Calculated properties

## paramontroseite VO2 (Pnma), +2% uniaxial strain along [001], other dimensions held
DFT-r2SCAN results
net magnetic moment μ: 0.33 μB/atom